Computed values

We ran r²SCAN on LuHfN2 [I41/amd] and found that its formation energy is -2.0 eV/atom.